Computed values

Hf3ZnAl2 (P4/mmm); r²SCAN; formation energy from the elements -0.3 eV atom⁻¹
Sr3YCr2O8 (P1, No. 1); r2SCAN+U; formation energy from the elements -3.0 eV atom⁻¹